* individual Al atom on an uncovered MgO(100) substrate: HSE06//r2SCAN+rVV10 (remark: the same calculation in r2SCAN+rVV10 missed its lab check on barriers) Ed (hopping, easiest direction) 0.441 eV
* gaseous VOBr2, name: dibromooxovanadium: binary-encounter-Bethe (BEB) theory on G0W0 levels//ωB97X-D3(BJ) (remark: not checked against measurements) total electron-impact ionization cross section Q_ion(12 eV) 0.314 Å², total electron-impact ionization cross section Q_ion(15 eV) 2.27 Å², total electron-impact ionization cross section Q_ion(20 eV) 5.45 Å², total electron-impact ionization cross section Q_ion(30 eV) 9.35 Å², total electron-impact ionization cross section Q_ion(50 eV) 12.3 Å², total electron-impact ionization cross section Q_ion(70 eV) 12.8 Å²
* individual Zn atom on an uncovered AlN(10-10) substrate: transition-state theory on HSE06//r2SCAN+rVV10 with r2SCAN+rVV10's prefactor (remark: the same calculation in r2SCAN+rVV10 missed its lab check on barriers) rate constant k_hop(25 °C) per path, easiest direction 200000 s⁻¹, rate constant k_hop(100 °C) per path, easiest direction 6.4e+06 s⁻¹, rate constant k_hop(250 °C) per path, easiest direction 3.3e+08 s⁻¹, rate constant k_hop(400 °C) per path, easiest direction 2.9e+09 s⁻¹
* thermal ALD of NiSi2 on Si-terminated NiSi2(111) from Ni(EtCp)2, then SiCl4, then H2, doses: 10 Pa for 2 s then 100 Pa for 10 s then 100 Pa for 10 s, with 5 s purges: a mean-field microkinetic model on RPBE//rev-vdW-DF2 (worse than guessing on published processes) (remark: this model missed its lab check; growth from the precursor alone may be false; the model has no sink for the precursor's carbon, so any that stays limits growth; saturation is unsure, as dense layers rebuild the surface; no growth of NiSi2; that may be false, as this functional puts deposition too far uphill) net Ni atom uptake per ALD cycle at 100 °C 0.00 atoms/nm², net Si atom uptake per ALD cycle at 100 °C 0.00 atoms/nm², net Ni atom uptake per ALD cycle at 200 °C 0.00 atoms/nm², net Si atom uptake per ALD cycle at 200 °C 0.00 atoms/nm², net Ni atom uptake per ALD cycle at 300 °C 0.00 atoms/nm², net Si atom uptake per ALD cycle at 300 °C 0.00 atoms/nm²
* out-of-plane pair of neighboring C_S substitutions in unsupported monolayer 2H-WS2: r2SCAN+rVV10 (remark: such values missed their lab check) (+/0) charge transition level above the VBM -0.23 eV, (+/0) charge transition level below the CBM 2.20 eV, vacuum-referenced (+1/0) charge transition level -6.18 eV, (0/-) charge transition level above the VBM 0.95 eV, (0/-) charge transition level below the CBM 1.02 eV, vacuum-referenced (0/-1) charge transition level -5.00 eV
* Sn_Ga + F near the interface of amorphous HfO2 on amorphous InGaZnO4, distance from interface 1 into the amorphous InGaZnO4: 1.1 Å: r2SCAN (remark: one site in one model; a lower state of another sort isn't counted; the passivant doesn't stay bonded at the defect; includes a wider rearrangement of the stack; not checked against measurements) energy gain on capture of a free F atom (positive if bound), Fermi level at the a-InGaZnO4 valence band maximum 3.60 eV
* Pt on Ta's site in amorphous Ta40W35Si25, mean over sites: PBEsol on r2SCAN geometries (remark: not checked against measurements; a learned potential made the glass; only 2 sites gave a value; sites were chosen for an easy hop of the host's atom) solute–vacancy binding energy for an adjacent Ta vacancy (positive = attraction) 0.06 eV, barrier to jump into a neighbouring Ta vacancy 0.58 eV, activation energy offset from tantalum self-diffusion by vacancy hopping (migration energy difference minus vacancy binding energy) -0.36 eV
* HfSiO4 (No. 141), F_O–Ti_Hf pair, charge +1, atom: Hf with 7 O at 2.04 to 2.33 Å and 1 F at 2.22 Å, 2.2 Å from the defect: HSE06 ΔSCF on r2SCAN geometries (remark: such values missed their lab check, which had only other elements; the frozen core may make Hf's shifts 10 to 20% too large) binding-energy shift of the Hf 4f photoemission peak from its position in the defect-free material 0.56 eV
* 4H-SiC(0001), with one OH on each top Si atom, ordered monolayer of the aminosilane C15H35NSi (O-H* + R-SiMe2(NMe2) → O-SiMe2R* + HNMe2, R = undecyl), 2.44 molecules per nm², 1 per cell: BEEF-vdW on rev-vdW-DF2 geometries (remark: not checked against measurements; on the hexagonally stacked one of this polytype's two terraces) reaction energy per molecule relative to the uncoated surface and gas-phase molecules (negative = favorable) -0.46 eV
* the reactant complex of the gas-phase protolysis CoCl2 + HCOOH → Co(HCOO)Cl + HCl, quartet: ωB97M-V//ωB97X-D3(BJ) (remark: not checked against measurements) enthalpy minus the summed enthalpies of the isolated reactants, all at 298 K -100.4 kJ mol⁻¹
* ordered Hf0.5Zr0.5O2 (No. 7), Sc_Hf–W_Hf pair, polar orthorhombic phase, Hf and Zr in alternate (001) planes, charge +1, atom: Sc with 7 O at 2.05 to 2.38 Å, part of the defect: r2SCAN ΔSCF (remark: such values missed their lab check, which had only other elements) Sc 2p core-level shift with respect to Sc_Hf in the -1 charge state 0.38 eV, Sc 2p initial-state CLS vs. Sc_Hf (q = -1) 0.38 eV, Sc 2p XPS shift due to final-state effects (referenced to scandium substituting for hafnium in the -1 charge state) 0.00 eV
* aqueous Ge-Si scission with HF as the etching species (Ge(SiH3)(OH)2-SiH3 cluster for SiGe), 1 extra explicit H2O, 1 M etchant, direct path, no adduct: PBE0-D3(BJ)/SMD//B3LYP-D4 (remark: this method missed its lab check; ωB97M-V's barriers for Ge and SiGe are far above those from measured etch rates) largest free energy barrier at 25 °C measured from the reactants or any preceding minimum 186.9 kJ mol⁻¹, log10(k_Eyring/s⁻¹) per bond at 25 °C with 1 mol/L etchant -19.9